Simulation summary

compound & symmetry & method & electron-phonon coupling λ \\
\hline
ordered ScSe0.75S0.25 & Cmmm & linear response in PBEsol & 0.46 \\
Nb8Fe & Fmmm & linear response in r2SCAN & 0.72 \\